We ran finite-field PBEsol on those unreacted O-H bonds that were held in place (1 per cell) around the step O-H* + RuCpEt(CO)2 → O-Ru(C5H5)(CO)2* + C2H6 on alpha-cristobalite SiO2 (101) surface carrying 4.9 × 10¹⁴ single silanols/cm² (cell covering 1.6 square nanometres) (remark: not checked against measurements; the product may have lower forms; each bond is taken as a local mode) and found that its total integrated IR intensity of their stretching bands after the step (out-of-plane polarization) is 1 km/mol.
We ran HSE06 (partly with r2SCAN force constants) + T-matrix and Boltzmann transport on P on O's site in monoclinic HfO2 (space group P21/c) (threefold O site, charge -1, P relaxed off the site, no free-carrier scattering, 1e20 defects/cm³, averaged over directions) (remark: the same calculation in r2SCAN missed its lab check on dopants that give free carriers; the defect's scattering is probably a little low; the host's anharmonic force constants fit less well than usual) and found that its κL at 200 K is 14.3 W/mK, its κL at 400 K is 7.85 W/mK and its κL at 600 K is 5.60 W/mK.
When the reaction O-H* + ZrCl4 → O-ZrCl3* + HCl (first ligand exchange) on chlorinated α-Al2O3(0001), 5.1 Cl (terminal) and 5.1 OH (bridging) per square nanometre (calculated in a cell of 1.37 square nanometers) is calculated with rev-vdW-DF2//r2SCAN+rVV10 (remark: r2SCAN+rVV10 missed its lab check on barriers), the Ea (from the adsorbed state) is 1.91 eV, the barrier height measured from the separated reactants is 1.58 eV and the reverse activation barrier from an intermediate is 0.29 eV.
When the reaction N-SiH2(NEt2)* + NH2 → N-SiH2(NEtCHMe)* + NH3 (hydrogen abstraction by a radical; following N-H* + SiH2(NEt2)2 → N-SiH2(NEt2)* + HNEt2; the grafted Si is bonded to one NH of the surface) on β-Si3N4(0001) terminated with 6.0 NH2 and 6.0 NH groups per nm² (calculated in a cell of 1.50 square nanometers) is calculated with HSE06-D3(BJ)//r2SCAN+rVV10 (remark: not checked against measurements), the Ea (from the adsorbed state) is 0.05 eV, the barrier height measured from the separated reactants is -0.02 eV, the Ea,rev (from adsorbed products) is 0.95 eV and the overall activation energy (maximum energy increase from any state to any later state, including desorption) is 0.16 eV.